First-principles data

## bare Co(0001) surface, surface Co atom (bonded to 9 Co, and to S of the adsorbate; level with the adsorbate-free surface's top heavy atom) beside reacted thiophene (rearranged), coverage = 1.19/nm2
RPBE ΔSCF on r²SCAN+rVV10 geometries results
remark: its lab check passed, but had no case like this; its calibration, in a metal, may not carry over; other products may be lower; about the mean of a spin-split line
core-level Co 2p3/2 binding energy (from the Fermi level, calibrated to one measured line): 778.25 eV

## adsorbate-free CoSi$_{2}$(111) cut to expose an intact Si-Co-Si sandwich layer, surface Co atom (bonded to 7 Si, and to Al of the adsorbate; 0.6 Å below the adsorbate-free surface's top heavy atom) beside intact adsorbed AlMe2Cl, coverage = 0.91/nm2
PBEsol ΔSCF on r²SCAN+rVV10 geometries results
remark: its lab check passed, but had no case like this; its calibration, in a metal, may not carry over; at best metastable, as a reacted form is lower
core-level Co 2p3/2 binding energy (from the Fermi level, calibrated to one measured line): 778.58 eV

## Si(100)-(2×1), with one H on each dimer atom, Co atom (in C5H5Co; bonded to 5 C, and to 3 Si of the surface) of the adsorbed product of the step Si-H* + CoCp2 → Si-Co(C5H5)* + CpH, coverage 0.85 per nm²
HSE06 ΔSCF on r²SCAN+rVV10 geometries results
remark: its lab check passed, but had no case like this; its calibration, in a metal, may not carry over; the product may have lower forms; about the mean of a spin-split line; less sure for a transition metal in a compound
core-level Co 2p3/2 binding energy (from the vacuum level of the adsorbate-free surface, calibrated to one measured line): 783.96 eV

## bare Mo(110) surface, Co atom (bonded to 7 C, and to 3 Mo of the surface) of intact adsorbed CoCp(CO)2, coverage = 0.89/nm2
PBEsol ΔSCF on r²SCAN+rVV10 geometries results
remark: its lab check passed, but had no case like this; its calibration, in a metal, may not carry over; less sure for a transition metal in a compound
core-level Co 2p3/2 binding energy (from the Fermi level, calibrated to one measured line): 779.24 eV